First-principles data

| crystal | case | theory | dTS(O-H), breaking bond [Å] | length of the forming N-H bond in the transition state [Å] | abs(ν_imag) at the TS, rigid slab [cm-1] | q_Bader(ads) at the TS [e] | ZPE(TS) − ZPE(reactant state) [eV] |
|---|---|---|---|---|---|---|---|
| the reaction iPr-amd* + HCOOH* → HiPr-amd* + HCOO* on Co(0001) | HiPr-amd: N,N'-diisopropylacetamidine, iPr-amd: N,N'-diisopropylacetamidinate | rev-vdW-DF2 | 1.15 | 1.44 | 671 | -0.62 | -0.08 |